Calculated properties

| crystal | symmetry | system | method | result | experimental value |
|---|---|---|---|---|---|
| CuC6N2H16Br4 | P-1 | - | r2SCAN+rVV10 | elastic shear modulus 5 GPa; modulus of elasticity in tension 12 GPa | - |
| rocksalt titanium carbide | - | type: zinc blende | the RPA on a second structure type (on r2SCAN's orbitals) | zinc-blende relative energy ΔE_ZB (RPA) 719 meV per atom | - |
| Pt₉In₂Bi | P4/mmm | (113) surface | r²SCAN | surface energy per unit area 1.32 J/m^2 | - |
| chalcopyrite silver gallium selenide | I-42d | - | r²SCAN | electronic dielectric permittivity ε_el (r2SCAN meta-GGA) 7.75 | electronic permittivity = 6.8 (chalcopyrite) |
| KCuSe₂ | Pmmm | - | HSE | calculated E_g 0.00 eV | - |
| LaBi2O4Br | P21/c | - | r²SCAN | calculated E_g 2.70 eV | - |
| CaMg₇Si₈O₂₄ | P1 | - | diffusion Monte Carlo on cohesion (with LDA's fixed nodes) | DMC cohesive energy 6.05 eV atom⁻¹ | - |
| galena (PbS) | Fm-3m | - | AFQMC on cohesion (against r2SCAN+rVV10) | auxiliary-field quantum Monte Carlo correction to the cohesive energy 0.02 eV atom⁻¹ | - |